According to HSE06 hybrid DFT, an O vacancy near the interface of HfO2/SiO2 on the Si(001) substrate (depth 1.3 Å in a-SiO2 from interface 4, the lower face of Si(001), with 2 Si nearest neighbours) (remark: one site in one model; one charge is only metastable; this method missed its lab check; includes rebonding) has a mass-weighted distortion ΔQ (+1/0) of 8.9 amu^½ Å. At the DD-r2SCAN level, Cu_i in α-quartz silica [#154] (total magnetic moment 1 μB for q = 0 and 0 μB for q = -1, metastable configuration at q = 0) (remark: one charge is never the lowest (negative U)) shows a total mass-weighted distortion ΔQ (0/-1) of 3.79 amu^½ Å and a max. atomic displacement, 0/-1 of 0.33 angstrom. At the DD-r2SCAN level, Ru_i in monoclinic hafnia [#14] (total magnetic moment 0 μB for q = 0 and 1 μB for q = -1, metastable configuration at q = -1) (remark: one charge is never the lowest (negative U)) shows a total mass-weighted distortion ΔQ (0/-1) of 2.08 amu^½ Å and a max. atomic displacement, 0/-1 of 0.10 angstrom. At the HISS level, H_i in HfZrO4 (HZO) [#7] (total magnetic moment 0 μB for q = +1 and 1 μB for q = 0) (remark: one charge is never the lowest (negative U)) shows a total mass-weighted distortion ΔQ (+1/0) of 1.84 amu^½ Å and a max. atomic displacement, +1/0 of 0.38 angstrom. According to r2SCAN meta-GGA, Ga_i in wurtzite gallium nitride (total magnetic moment 0 μB for q = +3 and 1 μB for q = +2) has a total mass-weighted distortion ΔQ (+3/+2) of 2.78 amu^½ Å and a max. atomic displacement, +3/+2 of 0.16 angstrom. According to HSE06 hybrid DFT, a vacancy of Si next to a vacancy of Si in 4H-SiC [P63mc] (on the hexagonal site of Si and the quasi-cubic site of Si, net spin 6 μB at charge -2 and 5 μB at charge -3, in a metastable form at charge -2 and -3) (remark: the same atoms are lower as another defect; the pair isn't bound at some charges) has a total mass-weighted distortion ΔQ (-2/-3) of 0.72 amu^½ Å and a max. atomic displacement, -2/-3 of 0.05 angstrom. According to HSE06 hybrid DFT, Os on Si's site in beta-Si3N4 [P63/m] (net spin 1 μB at charge -1 and 0 μB at charge -2, in a metastable form at charge -2) (remark: one charge is never the lowest (negative U)) has a total mass-weighted distortion ΔQ (-1/-2) of 2.33 amu^½ Å and a max. atomic displacement, -1/-2 of 0.14 angstrom. At the HISS level, P_O in InGaZnO4 (IGZO) [#10] (cations ordered, O site, first shell of 3 In + 1 Zn with mean distance 2.12 Å, m_tot = 0 μB at q = +7 and 1 μB at q = +6, metastable (not lowest-energy) state at q = +7) (remark: it has rearranged away from the named sites; one charge is never the lowest (negative U); an unsure charge correction) shows a total mass-weighted distortion ΔQ (+7/+6) of 8.62 amu^½ Å and a max. atomic displacement, +7/+6 of 0.61 angstrom. At the HISS level, the C_Si-As_Si complex in diamond cubic silicon (total magnetic moment 0 μB for q = +1 and 1 μB for q = 0) (remark: the pair isn't bound at some charges) shows a total mass-weighted distortion ΔQ (+1/0) of 3.84 amu^½ Å and a max. atomic displacement, +1/0 of 0.56 angstrom. At the HSE06 hybrid DFT level, K on Zn's site in wurtzite ZnO [P63mc] (net spin 1 μB at charge 0 and 0 μB at charge -1) shows a total mass-weighted distortion ΔQ (0/-1) of 2.95 amu^½ Å and a max. atomic displacement, 0/-1 of 0.17 angstrom. At the r2SCAN meta-GGA level, Se_O in alpha-aluminum oxide (total magnetic moment 1 μB for q = +5 and 0 μB for q = +4) (remark: it has rearranged away from the named sites; an unsure charge correction) shows a total mass-weighted distortion ΔQ (+5/+4) of 2.46 amu^½ Å and a max. atomic displacement, +5/+4 of 0.23 angstrom. At the r2SCAN meta-GGA level, Si_N in w-aluminum nitride (total magnetic moment 2 μB for q = +1 and 1 μB for q = 0) shows a total mass-weighted distortion ΔQ (+1/0) of 1.74 amu^½ Å and a max. atomic displacement, +1/0 of 0.23 angstrom. According to r2SCAN meta-GGA, Si_Zr in monoclinic zirconium dioxide [#14] (total magnetic moment 0 μB for q = 0 and 1 μB for q = -1, metastable configuration at q = 0) has a total mass-weighted distortion ΔQ (0/-1) of 5.38 amu^½ Å and a max. atomic displacement, 0/-1 of 0.54 angstrom. At the r2SCAN meta-GGA level, Ag_Ti in rutile (titanium dioxide) (total magnetic moment 1 μB for q = -2 and 0 μB for q = -3) (remark: depends on the cell's size) shows a total mass-weighted distortion ΔQ (-2/-3) of 1.57 amu^½ Å and a max. atomic displacement, -2/-3 of 0.15 angstrom.